Calculated properties

We ran HSE06 ΔSCF on r2SCAN+rVV10 geometries on a surface Zn atom (bonded to 3 O, and to O of the adsorbate; level with the adsorbate-free surface's top heavy atom) beside reacted acetic acid (split into C2H3O2 (on Zn) and H (on O)) on bare w-ZnO(10$\bar{1}$0) (coverage 0.75 × 10¹⁴ cm⁻²) (remark: other products may be lower) and found that its Zn 2p3/2 CLS relative to the substrate component is 0.61 eV.